double perovskite Ba₂O₆TaY (space group Fm3̄m) by DFT (PBEsol) => high-frequency dielectric constant 4.68
bunsenite (NiO), using the r2SCAN+U-optimized structure by r2SCAN+U with independent particles and G0W0's gap => high-frequency dielectric constant 5.26 [lab value: electronic permittivity = 5.43]
rhombohedral B₄C by RPBE => high-frequency dielectric constant 8.30
scheelite-type MoO₄Sr (space group I4₁/a), r2SCAN-D4 optimized structure by DFT (r2SCAN) => high-frequency dielectric constant 3.48
AlF₆Na₃ (space group P2₁/c) by hybrid DFT (HSE06) => high-frequency dielectric constant 1.79
rock-salt KCl (space group Fm-3m) by hybrid DFT (HSE06) => high-frequency dielectric constant 2.19 [lab value: electronic permittivity = 2.22 (square of refractive index)]
MoO₄Zn (space group P1̄) by revPBE => high-frequency dielectric constant 3.49
wulfenite (PbMoO4) (space group I41/a) by DFT (r2SCAN) => high-frequency dielectric constant 4.90